## SrHfNiAs2 (space group I-4m2), lattice fixed to that of SrTiNiAs2
SCAN+rVV10 results
density of states within about 0.2 eV of the Fermi level: 0.089 states/eV per atom

## ordered Ti2Mo0.5W0.5C2 (space group Pm), (001) biaxial strain, ε = +1.5%
r2SCAN meta-GGA results
density of states within about 0.2 eV of the Fermi level: 0.302 states/eV per atom
energy relative to the unstrained cell: 7.628 meV/atom
mean in-plane stress, positive in tension: 6.687 GPa

## Sc2ZrS4 (space group Cmmm)
DFT (PBEsol) results
density of states within about 0.2 eV of the Fermi level: 0.441 states/eV per atom
shear modulus (Hill average): 54.34 GPa
Young's modulus (Hill average): 133.4 GPa
Poisson's ratio (Hill average): 0.228
longitudinal speed of sound in a polycrystal: 6.318 km/s
transverse speed of sound in a polycrystal: 3.752 km/s

## CuPdP (space group P4/nmm)
HSE06 hybrid DFT results
density of states within about 0.2 eV of the Fermi level: 0.431 states/eV per atom

## HfZrIn (space group P4/nmm), (110) biaxial strain, ε = -3.6%
r2SCAN+SOC results
density of states within about 0.2 eV of the Fermi level: 0.738 states/eV per atom

## HfGeN2O (space group I4mm), on the lattice of HfZrN2O
r2SCAN meta-GGA results
density of states within about 0.2 eV of the Fermi level: 0.059 states/eV per atom

## Ta4Pd5Pt (space group Cmmm)
r2SCAN meta-GGA results
density of states within about 0.2 eV of the Fermi level: 0.632 states/eV per atom

## HgSnSe (space group Cmme), +2% biaxial strain in (001), no Poisson relaxation
HSE06 hybrid DFT results
density of states within about 0.2 eV of the Fermi level: 0.083 states/eV per atom

## Sc4Co (space group I4/m), (100) biaxial strain, ε = +1%
BLYP results
density of states within about 0.2 eV of the Fermi level: 1.275 states/eV per atom

## ZrVNbN3 (space group P3m1), lattice fixed to that of ZrTiNbN3
PBEsol+SOC results
density of states within about 0.2 eV of the Fermi level: 0.633 states/eV per atom

## FePd (space group I4_1/amd), (001) biaxial strain, ε = +0.5%
DFT (PBEsol) results
density of states within about 0.2 eV of the Fermi level: 1.031 states/eV per atom
mean Fermi velocity: 2.858 10⁵ m/s
spin polarisation near the Fermi level: -72.99 %
largest spin moment on one atom: 2.953 μB
energy relative to the unstrained cell: 0.500 meV/atom
mean in-plane stress, positive in tension: 1.128 GPa
observed: unstrained FePd (P4/mmm): ordered moment = 2.9 μB (for Fe, neutron diffraction)

## cubic HfV2 (space group Fd-3m), on the lattice of TaV2
DFT-LDA results
density of states within about 0.2 eV of the Fermi level: 1.791 states/eV per atom

## Hf3TiN4 (space group Cmmm)
DFT (PBEsol) results
density of states within about 0.2 eV of the Fermi level: 0.365 states/eV per atom

## Sc2Au2C (space group R-3m)
HSE06 hybrid DFT results
density of states within about 0.2 eV of the Fermi level: 0.185 states/eV per atom

## V5Ni (space group Cmmm)
DFT (PBEsol) results
density of states within about 0.2 eV of the Fermi level: 1.135 states/eV per atom
shear modulus (Hill average): 62.05 GPa
Young's modulus (Hill average): 169.2 GPa
Poisson's ratio (Hill average): 0.363
longitudinal speed of sound in a polycrystal: 6.435 km/s
transverse speed of sound in a polycrystal: 2.982 km/s

## LaCaSi4 (space group I-4m2), lattice fixed to that of SrCaSi4
HSE06 hybrid DFT results
density of states within about 0.2 eV of the Fermi level: 0.305 states/eV per atom

## ZnRhF6 (space group R-3), +2.4% biaxial strain in the (0001) plane
AM05 results
density of states within about 0.2 eV of the Fermi level: 0.852 states/eV per atom
spin polarisation near the Fermi level: -93.12 %
largest spin moment on one atom: 0.652 μB

## BaPdAlGa (space group R3m)
r2SCAN+SOC results
density of states within about 0.2 eV of the Fermi level: 0.718 states/eV per atom
mean Fermi velocity: 3.916 10⁵ m/s

## MoRu2 (space group P-6m2)
vdW-DF3-opt2 results
density of states within about 0.2 eV of the Fermi level: 0.948 states/eV per atom

## Hf2AuC (space group R3m)
r2SCAN+SOC results
density of states within about 0.2 eV of the Fermi level: 0.865 states/eV per atom
mean Fermi velocity: 2.771 10⁵ m/s

## ordered In0.5Al0.5Ag3 (space group P4/mmm)
HSE06 hybrid DFT results
density of states within about 0.2 eV of the Fermi level: 0.247 states/eV per atom

## CaPdAu (space group Imma)
DFT (PBEsol) results
density of states within about 0.2 eV of the Fermi level: 0.313 states/eV per atom
shear modulus (Hill average): 43.39 GPa
Young's modulus (Hill average): 114.5 GPa
Drude plasma energy (mean over directions): 4.087 eV
resistivity times mean free path, ρλ (mean over directions): 20.14 10⁻¹⁶ Ω m²
Poisson's ratio (Hill average): 0.319

## LaZrCu2Sb2 (space group P-3m1), on the lattice of LaZrPd2Sb2
r2SCAN+SOC results
density of states within about 0.2 eV of the Fermi level: 0.483 states/eV per atom

## L21 ScAu2Al
HISS results
density of states within about 0.2 eV of the Fermi level: 0.349 states/eV per atom
mean Fermi velocity: 8.912 10⁵ m/s